Calculated properties

DFT-LDA gives InGa3Te4 in P3m1, no. 156 ((0001) in-plane biaxial strain of +2%) a volume of 31 A^3/atom.
DFT (PBEsol) gives Hf2ZrSi3N8 in P1, no. 1 ((010) in-plane biaxial strain of -2%) a longest Zr–X distance (X = first-shell neighbor) of 2.212 angstrom and an out-of-plane strain normal to (010) of 1.435 %.